crystal; case; theory; remark; log₁₀ of the second-order rate constant (cm³ molecule⁻¹ s⁻¹) in the infinite-pressure limit at 100 °C; log₁₀ of the second-order rate constant (cm³ molecule⁻¹ s⁻¹) in the infinite-pressure limit at 200 °C; log₁₀ of the second-order rate constant (cm³ molecule⁻¹ s⁻¹) in the infinite-pressure limit at 300 °C; log₁₀ of the second-order rate constant (cm³ molecule⁻¹ s⁻¹) in the infinite-pressure limit at 400 °C
protolysis MoO₂I₂ + (CH₃)₂NNH₂ → MoO₂(CH₃N(CH₃)NH)I + HI (gas phase); -; transition-state theory with Eckart tunneling on PW6B95-D3(BJ)//ωB97X-D3(BJ); the same calculation in ωB97M-V missed its lab check on rates; -18.0; -17.6; -17.3; -17.1
the gas-phase ligand exchange TaH3Cp2 + SiH3N(CH3)2 → TaH2(N(CH3)2)Cp2 + SiH4; -; transition-state theory with Eckart tunneling on r2SCAN-D4//ωB97X-D3(BJ); not checked against measurements; -35.8; -31.8; -29.1; -27.2
BBr₃ + SiCl(CH₃)₃ → BBr₂Cl + SiBr(CH₃)₃ (gas-phase ligand exchange); -; transition-state theory with Eckart tunneling on ωB97M-V//ωB97X-D3(BJ); not checked against measurements; -29.0; -26.1; -24.2; -22.8
reaction of SiCl₄ with CH₃CH₂OH to form SiCl₃OCH₂CH₃ and HCl in the gas phase; -; transition-state theory with Eckart tunneling on PBE0-D3(BJ)//ωB97X-D3(BJ); "the same calculation in ωB97M-V missed its lab check on rates; part of the path wasn't followed, so the barrier may be higher"; -22.7; -21.0; -19.9; -19.1
gas-phase Sb(N(CH₃)₂)3 + NH₂ -> Sb(CH₃NCH₂)(N(CH₃)₂)2 + NH₃; -; transition-state theory with Eckart tunneling on r2SCAN-D4//ωB97X-D3(BJ); -; -11.4; -11.7; -11.9; -12.0
abstraction reaction RhH(CO)₄ + F → Rh(CO)₄ + HF in the gas phase; -; transition-state theory with Eckart tunneling on r2SCAN-D4//ωB97X-D3(BJ); "not checked against measurements; in ωB97M-V at 300 °C it's limited by collisions, so only an upper bound; overstated, as the saddle lies below the reactants"; -9.3; -9.2; -9.2; -9.1
gas-phase reaction between Si(OCH₃)₄ and CH₃ yielding Si(OCH₂)(OCH₃)₃ and CH₄ by abstraction; -; transition-state theory with Eckart tunneling on PBE0-D3(BJ)//ωB97X-D3(BJ); -; -16.3; -15.7; -15.2; -14.8
gas-phase oxidative addition Mo(CH2CHCH2)Cp(CO) + CH4 → MoH(CH2CHCH2)(CH3)Cp(CO); -; transition-state theory with Eckart tunneling on PW6B95-D3(BJ)//ωB97X-D3(BJ); "the same calculation in ωB97M-V missed its lab check on rates; may be far slower at low pressure"; -19.9; -18.6; -17.6; -16.9
gas-phase silylation WH2Cp2 + Si2Cl6 → WH(SiCl3)Cp2 + SiHCl3; -; transition-state theory with Eckart tunneling on PW6B95-D3(BJ)//ωB97X-D3(BJ); "not checked against measurements; part of the path wasn't followed, so the barrier may be higher"; -24.6; -22.8; -21.6; -20.8
gas-phase protolysis Ti(NH2)2CpCl + NH3 → Ti(NH2)3Cp + HCl; -; transition-state theory with Eckart tunneling on r2SCAN-D4//ωB97X-D3(BJ); "the same calculation in ωB97M-V missed its lab check on rates; a lower saddle may exist"; -26.6; -23.6; -21.6; -20.2
CpMo(CO)2(allyl) + GeH₄ → CpMo(CO)2H + GeH₃CH₂CHCH₂ exchange in the gas phase; -; transition-state theory with Eckart tunneling on ωB97M-V//ωB97X-D3(BJ); not checked against measurements; -36.3; -31.5; -28.3; -26.0
TiH(CH₃)Cl₂ + SiH₄ → TiH₂(CH₃)Cl + SiH₃Cl (gas-phase ligand exchange); -; transition-state theory with Eckart tunneling on PW6B95-D3(BJ)//ωB97X-D3(BJ); not checked against measurements; -27.8; -24.7; -22.7; -21.3
gas-phase ligand exchange Ir(Me-amd)(CO)2 + AlH3 → IrH(CO)2 + AlH2(Me-amd); Me-amd: N,N'-dimethylacetamidinate; transition-state theory with Eckart tunneling on PBE0-D3(BJ)//ωB97X-D3(BJ); "not checked against measurements; in ωB97M-V at 300 °C it's limited by collisions, so only an upper bound; one step's saddle wasn't found in DFT; part of the path wasn't followed, so the barrier may be higher; overstated, as the saddle lies below the reactants; the pair may be trapped as a complex"; -9.4; -9.3; -9.3; -9.2
gas-phase reaction between MoO₂Cl₂ and GeH₃ yielding MoO₂Cl and GeH₃Cl by abstraction; -; transition-state theory with Eckart tunneling on r2SCAN-D4//ωB97X-D3(BJ); "not checked against measurements; part of the path wasn't followed, so the barrier may be higher; overstated, as the saddle lies below the reactants"; -13.4; -13.4; -13.5; -13.5
the gas-phase protolysis Sn(CH3)4 + HBr → Sn(CH3)3Br + CH4; -; transition-state theory with Eckart tunneling on PBE0-D3(BJ)//ωB97X-D3(BJ); the same calculation in ωB97M-V missed its lab check on rates; -21.4; -19.6; -18.4; -17.5
addition channel of the gas-phase WOF₄ + HF reaction leading to W(OH)F₅; -; transition-state theory with Eckart tunneling on r2SCAN-D4//ωB97X-D3(BJ) (ωB97X-V for some structures); "not checked against measurements; may be far slower at low pressure"; -18.6; -17.5; -16.7; -16.1